DFT results

aluminum monosulfide in P-62c, #190 was studied in rev-vdW-DF2, where its formation energy per atom equals -0.9 eV per atom. Within r²SCAN+U, CoO$_{4}$V in Cc, #9 is found to have a formation energy per atom of -1.8 eV per atom. S$_{3}$ScSi in R-3, #148 was studied in r²SCAN, where its formation energy per atom equals -1.4 eV per atom. Au$_{2}$Na$_{4}$Se in I4/mmm, #139 was studied in r²SCAN+rVV10, where its formation energy per atom equals -0.6 eV per atom. NiRh$_{3}$ in I4/mmm, #139 was studied in r²SCAN, where its formation energy per atom equals 0.0 eV per atom. Within r²SCAN, Co$_{8}$Ga$_{4}$GeSc$_{18}$Si in P4/mmm, #123 is found to have a formation energy per atom of -0.4 eV per atom. In experiments on MnO2 (pyrolusite, P42/mnm), the formation enthalpy is -520 kJ/mol, or -1.796 eV/atom (298 K). Within r²SCAN+rVV10, 1T-MnO2 in P-3m1 is found to have a formation energy per atom of -2.0 eV per atom. Within r²SCAN, As$_{8}$CoPt$_{3}$ in R-3, #148 is found to have a formation energy per atom of -0.5 eV per atom. Within r²SCAN+rVV10, InLaS$_{3}$SeSr in Pnma, #62 is found to have a formation energy per atom of -1.9 eV per atom. Fe$_{2}$Zn in C2/m, #12 was studied in r²SCAN, where its formation energy per atom equals 0.0 eV per atom. Within r²SCAN, CoSi$_{4}$ in I4/mmm, #139 is found to have a formation energy per atom of -0.1 eV per atom. CaGa$_{3}$NiSc in I-4m2, #119 was studied in r²SCAN, where its formation energy per atom equals -0.5 eV per atom. Within r²SCAN+rVV10, AgAlBeCdS$_{4}$ in I-4, #82 is found to have a formation energy per atom of -0.9 eV per atom. CuI$_{12}$K$_{5}$Pb$_{3}$ in Pm, #6 was studied in HSEsol, where its formation energy per atom equals -1.1 eV per atom. Within r²SCAN, Sr3WO6 in P21/c is found to have a formation energy per atom of -3.0 eV per atom. Within r²SCAN, Ti2Mo3N6 in P63/mcm is found to have a formation energy per atom of -1.1 eV per atom. Lu$_{2}$OSn in Cmcm, #63 was studied in HSEsol, where its formation energy per atom equals -2.0 eV per atom. Ba$_{2}$CsH$_{7}$Na$_{2}$ in I4/mmm, #139 was studied in HSEsol, where its formation energy per atom equals -0.4 eV per atom. Within PBEsol, Al3GeP2 in I-4m2 is found to have a formation energy per atom of -0.3 eV per atom. Within r²SCAN, FeReSbV$_{3}$ in Amm2, #38 is found to have a formation energy per atom of -0.2 eV per atom. Within r²SCAN, Al$_{6}$Ga$_{8}$O$_{32}$Sr$_{12}$Te in I-4, #82 is found to have a formation energy per atom of -2.8 eV per atom. Ag$_{8}$Al in I4/mmm, #139 was studied in r²SCAN, where its formation energy per atom equals 0.0 eV per atom. Ge$_{4}$HfO$_{10}$ in Pnnm, #58 was studied in r²SCAN, where its formation energy per atom equals -2.2 eV per atom. Within r²SCAN+rVV10, Cl$_{7}$Cs$_{3}$Pb in P4/mbm, #127 is found to have a formation energy per atom of -1.8 eV per atom. Within r²SCAN, B$_{4}$TiW$_{2}$ in Immm, #71 is found to have a formation energy per atom of -0.7 eV per atom. Within HSE06, AgF$_{6}$GeK in P321, #150 is found to have a formation energy per atom of -2.4 eV per atom. ReW$_{2}$ in I4/mmm, #139 was studied in r²SCAN, where its formation energy per atom equals 0.0 eV per atom. Fe$_{2}$GeMn in P4/mmm, #123 was studied in r²SCAN, where its formation energy per atom equals -0.1 eV per atom. KBa2CrTa2O9 in P-3m1 was studied in r²SCAN, where its formation energy per atom equals -3.1 eV per atom. O$_{13}$Si$_{4}$V$_{2}$ in C2, #5 was studied in r²SCAN+U, where its formation energy per atom equals -2.8 eV per atom. AlMoSi in C2, #5 was studied in r²SCAN, where its formation energy per atom equals -0.4 eV per atom. CrF$_{7}$Zn in Imma, #74 was studied in r²SCAN+rVV10, where its formation energy per atom equals -2.5 eV per atom.